an YInO2F2(011) slab (P21) was studied in DFT (r2SCAN), where its surface energy equals 1.02 J/m².